{"formula": "Cs2LiCrBr6", "sg": "P-3m1", "xc": "DFT-PBEsol", "remark": "doubtful", "hole conductivity effective mass (directional harmonic mean) [m_e]": 3.308}